Simulation summary

| formula | space group | system | method | remark | result |
|---|---|---|---|---|---|
| Y2RhAl4Ge2 | I4/mmm | (100) surface, 8.3 Å film | r2SCAN+SOC | - | vacuum work function 4.01 eV |
| Y$_{3}$FeAl$_{3}$Sn$_{2}$ | P$\bar{6}$2m | - | r2SCAN | - | density of electronic states g(E) within roughly 0.2 eV on either side of the Fermi level 0.305 states/eV per atom |
| Ti$_{2}$NAs | R3m | (11$\bar{2}$0) slab, 7.8 Å film | LDA | doubtful: it includes the strain energy of another functional's geometry | γ$_{surf}$ 2.29 J m-2 |
| HfRh6Al5 | Cmmm | (010) surface, 12.6 Å film | r2SCAN | - | γ$_{surf}$ 1.90 J m-2 |